Simulation summary

formula, case, functional, remark, result
perovskite SrHfO3 with 1 Cd for Sr in 8 formula units, "stress-free, space group P-4m2", r²SCAN+rVV10, not checked against measurements, average Sr bond length 2.682 Å; shortest bond distance involving strontium 2.469 Å; effective coordination number of Sr 8.3; maximum displacement d_max of Sr from its ideal site 0.15 Å; average Cd bond length 2.308 Å; shortest bond distance involving cadmium 2.301 Å
polar orthorhombic (Pca21) ZrO2 with Sr on 6.25% of the cation sites and Mo on 6.25% of the cation sites, "stress-free, one quasi-random Zr28Sr2Mo2O64 cell", r²SCAN+rVV10, -, average bond length of Sr 2.399 Å